Computed values

Calculations on Sb<sub>Sn</sub> in SnGe<sub>3</sub>Se<sub>3</sub>Te (R3m) (1/4 substitution) with r²SCAN yield a lattice constant a of 4.050 Å, a lattice constant c of 43.84 Å, a mean distance from the doped site to its 3 nearest neighbours of 2.722 Å and a change in volume per atom of 0.183 %.
With r²SCAN+rVV10, we obtain for Pt<sub>Ni</sub> in ZrNiGeAs (P4/nmm) (1/8 substitution) (remark: doubtful) a net spin moment of the cell of 3.146 μB.
Calculations on P<sub>S</sub> in a sheet of MoSSe (1/12 substitution) with LDA (remark: doubtful) yield an electron affinity of 5.92 eV.
With GGA-PBEsol, we obtain for the (11-20) face of GaRhSr<sub>2</sub> (R3m) (film thickness 6.4 Å) a calculated band gap of 0.00 eV.
With HSE, we obtain for the (11-20) surface of Hg2Zn3Te5 (R3m) (8.8 Å film) a calculated band gap of 1.92 eV.
Calculations on Ru<sub>In</sub> in InSb (1/16 substitution) with r²SCAN yield a net spin moment of the cell of 1 μB and a largest spin moment on one atom of 0.629 μB.
With MS-PBEl, we obtain for Sn<sub>Ge</sub> in V<sub>7</sub>Ge (Pm-3) (1/4 substitution) a density of states within about 0.4 eV of the Fermi level of 1.043 states/eV per atom.
Calculations on the (010) surface of Ca3SiO4Br2 (P-1) (14.6 Å film) with r²SCAN+rVV10 (remark: doubtful: it includes the strain energy of another functional's geometry) yield a surface energy of 0.66 J/m2.